DFT results

L12-ordered Au3Cu(111) surface, 9.2 Å slab
functional: r2SCAN meta-GGA
remark: doubtful
N(E) within ~0.2 eV of EF: 0.248 states/eV per atom

ε-Ag3Sn(100) surface in Pmmn, 4.8 Å slab
functional: DFT-LDA
work function Φ: 4.7 eV

Si4C3Ge in P-43m, neutral Si interstitial, 64-atom cell
functional: r2SCAN meta-GGA
N(E) within ~0.4 eV of EF: 0.050 states/eV per atom

PbMgSeTe in R3m
functional: r2SCAN meta-GGA
unit-cell edge length a: 4.244 Å
lattice parameter c: 21.32 Å

zeta-Fe2N-type W2C(001) surface, 5.2 Å slab
functional: r2SCAN+SOC
remark: doubtful: it includes the strain energy of another functional's geometry
E_surf: 3.2 J/m²

9R-ZnS in R3m, neutral Zn vacancy defect (site 1 of 3), simulation box of 24 atoms
functional: GGA-PBE
average outward displacement of the defect's nearest neighbors: -0.001 Å
maximum host-atom displacement Δr_max: 0.046 Å

Rb2SnF6(10-10) surface in P-3m1, 21.4 Å slab
functional: GGA-PBE
electron affinity χ: 2.3 eV

ordered CdSe0.5S0.5 in P-4m2
functional: PET-MAD-S 1.6 (machine-learned potential)
atomic volume: 27 Å³/atom

ordered Ge1.5Si1.5N4 in Cc, O substituting for N (site 1 of 8), 1/16 substitution
functional: GGA-PBE
calculated largest gap near EF: 2.161 eV
calculated E_LUMO − E_HOMO: 0.000 eV

Ti2CTe2 in I4/mmm
functional: PET-MAD-S 1.6 (machine-learned potential)
remark: doubtful: it includes the strain energy of another functional's geometry
formation energy per atom: -0.6 eV per atom

Y2Sc2InN5 in I4/mmm, (110) surface, 4.7 Å film
functional: r2SCAN+rVV10
calculated direct band gap: 0.615 eV

Cu3Sn(0001) surface in P63/mmc, 4.2 Å slab
functional: r2SCAN meta-GGA
N(E) within ~0.2 eV of EF: 0.501 states/eV per atom